Computed values

Rb2TlInH4 (Pmc2_1, orthorhombic) by HSE06 -> magnetic moment per atom 0.00 μ_B/atom
TeSe (P1) by r²SCAN+rVV10 -> magnetic moment per atom 0.00 μ_B/atom
ZrTa6Se2S (P4/nmm, tetragonal) by PBE -> magnetic moment per atom 0.00 μ_B/atom
cesium hexafluorohafnate (P6_3mc, hexagonal) by r2SCAN -> magnetic moment per atom 0.00 μ_B/atom
CoCl2 (P42/nmc) by r²SCAN+U -> magnetic moment per atom 0.00 μ_B/atom
orthorhombic perovskite lanthanum scandate by HSE06 -> magnetic moment per atom 0.00 μ_B/atom
FeCoSi (Pnma) by PBE -> magnetic moment per atom 0.79 μ_B/atom
niobium monoxide (Pm-3m, cubic) by r2SCAN -> magnetic moment per atom 0.00 μ_B/atom
Sr2CuFeO6 (Fm-3m) by r²SCAN+rVV10 -> magnetic moment per atom 0.00 μ_B/atom
Sc2Zr2B5C (P-3m1) by r2SCAN -> magnetic moment per atom 0.00 μ_B/atom
TlAl4As5 (I-4, tetragonal) by r²SCAN+rVV10 -> magnetic moment per atom 0.00 μ_B/atom
Ti2FeCo3Si2 (Pn-3m) by r2SCAN -> magnetic moment per atom 0.38 μ_B/atom
LuAP (C2/c, monoclinic) by PBE -> magnetic moment per atom 0.00 μ_B/atom
LiBaSeF (P4/nmm, tetragonal) by r²SCANh -> magnetic moment per atom 0.00 μ_B/atom
LaRhI (P-3m1, trigonal) by vdW-DF-cx -> magnetic moment per atom 0.00 μ_B/atom
CsFeCuAs2 (P4/nmm, tetragonal) by r2SCAN -> magnetic moment per atom 0.00 μ_B/atom
Ta3MnFe2 (P-3m1, trigonal) by PBE -> magnetic moment per atom 0.29 μ_B/atom
Mn2TeO6 (P-31m, trigonal) by r²SCAN+U -> magnetic moment per atom 0.89 μ_B/atom
CuFeO(OH)2F (Cc, monoclinic) by r²SCAN+rVV10 -> magnetic moment per atom 0.00 μ_B/atom
RbAg2NbS4 (Ama2, orthorhombic) by r²SCAN+rVV10 -> magnetic moment per atom 0.00 μ_B/atom
MoNiSi (Pnma) by r2SCAN -> magnetic moment per atom 0.00 μ_B/atom
MgV2N4 (R-3m, rhombohedral) by r²SCAN+rVV10 -> magnetic moment per atom 0.00 μ_B/atom
Y2AlSi2 (Immm) by PBE -> magnetic moment per atom 0.00 μ_B/atom
Cr4F11 (C2/c) by r²SCAN+U -> magnetic moment per atom 0.00 μ_B/atom